Computed values

NiCu [Pm-3m] (at 12 GPa) was studied in WC, where its net spin moment equals 0.1 μ_B/atom. Within PBEsol, Cr5FeSe3Te3 [P3m1] (-1.5% (0001) biaxial strain, out-of-plane dimension fixed) is found to have a net spin moment of 1.4 μ_B/atom.